First-principles data

According to RPBE-D3//r²SCAN+rVV10, SiH3(NiPr2) on amorphous SiO2 with 4.1 OH/nm² (coverage 0.69 per nm², intact) (remark: the same calculation in r2SCAN+rVV10 missed its lab check; one small patch, and a learned potential made the glass; the surface is metastable, as it has a lower form; at best metastable, as a reacted form is lower in r2SCAN+rVV10) has an adsorption energy (negative if bound) of -0.87 eV. According to rev-vdW-DF2//r²SCAN+rVV10, HCl adsorbed on Si(110)-(1×1)-H with monolayer H termination of the top Si atoms (coverage 0.80 per nm², intact) (remark: not checked against measurements) has an adsorption energy (negative if bound) of -0.14 eV. According to ωB97M-V//r²SCAN+rVV10, bis(1,4-di-tert-butyl-1,4-diazabutadiene)cobalt adsorbed on hydroxylated α-Al2O3(0001), with 15.3 bridging OH per nm² (coverage 0.73 per nm², intact) (remark: not checked against measurements) has an adsorption energy (negative if bound) of -1.25 eV. At the rev-vdW-DF2//r²SCAN+rVV10 level, BuPO3H2 adsorbed on amorphous HfO2 with 6.7 OH per nm² (coverage 0.42 per nm², intact) (remark: not checked against measurements; one small patch, and a learned potential made the glass; at best metastable, as a reacted form is lower in r2SCAN+rVV10) shows an adsorption energy (negative if bound) of -1.76 eV. At the r²SCAN+rVV10 level, HfCp(NMe2)3 adsorbed on Ru(0001), with a full layer of H in fcc hollows (coverage 0.99 per nm², intact) (remark: not checked against measurements; at best metastable, as a reacted form is lower in r2SCAN+rVV10) shows an adsorption energy (negative if bound) of -1.05 eV. At the ωB97M-V//r²SCAN+rVV10 level, SiH3(NEt2) adsorbed on bare anatase TiO2(101) (coverage 0.86 per nm², intact) (remark: not checked against measurements) shows an adsorption energy (negative if bound) of -1.11 eV. According to r²SCAN+rVV10, Ti(NMe2)4 adsorbed on β-Si3N4(0001) with 6.0 F and 6.0 NH per nm² (coverage 0.67 per nm², intact) (remark: not checked against measurements) has an adsorption energy (negative if bound) of -0.70 eV. At the r²SCAN+rVV10//rev-vdW-DF2 level, HN(CH3)2 on the (110) surface of molybdenum (remark: the same calculation in rev-vdW-DF2 missed its lab check) shows an adsorption energy (negative if bound) of -1.44 eV and a formation energy (against CH4(g), NH3(g) and H2(g)) of 0.67 eV. At the r²SCAN+rVV10 level, AsH3 adsorbed on bare monoclinic ZrO2(-111) (coverage 0.75 per nm², intact) (remark: not checked against measurements) shows an adsorption energy (negative if bound) of -0.59 eV.